Formula & Symmetry & Case & Theory & Density of states within about 0.2 eV of the Fermi level [states/eV per atom] & Mean Fermi velocity [10⁵ m/s] & Spin polarisation near the Fermi level [%] & Largest spin moment on one atom [μB] \\
\hline
TiFeCoSi & F-43m & +0.75% (001) biaxial strain & vdW-DF & 0.493 & 2.181 & 98.70 & 0.596 \\